DFT results

[r2SCAN meta-GGA] monoclinic NaAsS2 (P21/c): average on-site harmonic force constant for sodium = 32 N/m, average on-site harmonic force constant for arsenic = 179 N/m, average on-site harmonic force constant for sulfur = 110 N/m
[r2SCAN meta-GGA] monoclinic MgP2O6 (C2/c): average on-site harmonic force constant for magnesium = 163 N/m, average on-site harmonic force constant for phosphorus = 1059 N/m, average on-site harmonic force constant for oxygen = 407 N/m